DFT results

1. C8H10N2 [#14]: r2SCAN+rVV10 hole mass 6° off the ab-plane normal 1.1 m_e, hole effective mass at 6 degrees from the crystallographic a direction 1.7 m_e, hole effective mass along [010] 5.2 m_e
2. Fr2NbAt6 [#139]: r2SCAN+rVV10 effective hole mass parallel to the ab plane 1.3 m_e
3. SrLaCuSe3 [#11]: r2SCAN+rVV10 hole effective mass along [010] 0.42 m_e, hole mass 3° off the ab-plane normal 40 m_e
4. BaNb2N4 [#9]: DFT-r2SCAN hole mass parallel to the c-axis 1.9 m_e, effective hole mass mh along the reciprocal axis a* 5.8 m_e, hole effective mass along [010] 6.5 m_e
5. Rb2KVCl6 [#12]: r2SCAN+U+rVV10 hole effective mass along [010] 6.0 m_e, hole mass 9° off the ab-plane normal 9.3 m_e, hole effective mass at 9 degrees from the crystallographic a direction 26 m_e
6. Ag3CuS2 [R-3m]: r2SCAN+rVV10 effective hole mass parallel to the ab plane 1.6 m_e, hole mass parallel to the c-axis 0.37 m_e
7. HfS2 [#166]: r2SCAN+rVV10 effective hole mass parallel to the ab plane 1.9 m_e, hole mass parallel to the c-axis 0.41 m_e
8. KBaAuS2 [#13]: r2SCAN+rVV10 hole effective mass at 6 degrees from the crystallographic a direction 0.80 m_e, hole effective mass along [010] 1.6 m_e, hole mass 6° off the ab-plane normal 3.7 m_e
9. C12H20O2 [P21]: r2SCAN+rVV10 hole effective mass along [010] 5.3 m_e, hole effective mass at 3 degrees from the crystallographic a direction 6.7 m_e
10. Y3O4Br [#63]: DFT-r2SCAN hole mass along the a-axis 1.5 m_e, hole effective mass along [010] 2.3 m_e, hole mass parallel to the c-axis 6.4 m_e
11. Zn2(TeO3)F2 [Pnma]: DFT-r2SCAN hole effective mass along [010] 2.7 m_e, hole mass along the a-axis 3.3 m_e, hole mass parallel to the c-axis 24 m_e
12. Ag2Bi2NpS6 [#12]: r2SCAN+rVV10 effective mass of holes at an angle of 4° to [10−1] 0.27 m_e, hole effective mass along [010] 0.80 m_e, effective mass of holes at an angle of 9° to [101] 2.6 m_e
13. K2Cu3Ge5O14 [#2]: DFT-r2SCAN hole effective mass at 2 degrees from the crystallographic a direction 16 m_e
14. Ag3Cd2PuO6 [#12]: DFT-r2SCAN hole effective mass along [010] 1.2 m_e, hole mass 17° off the ab-plane normal 2.1 m_e, hole effective mass at 17 degrees from the crystallographic a direction 2.7 m_e
15. C5H3CuN5O2 [#15]: r2SCAN+rVV10 hole mass along the a-axis 7.3 m_e
16. Al2PuCmO6 [#8]: DFT-r2SCAN hole mass 2° off the ab-plane normal 3.0 m_e, hole effective mass at 2 degrees from the crystallographic a direction 8.6 m_e, hole effective mass along [010] 9.0 m_e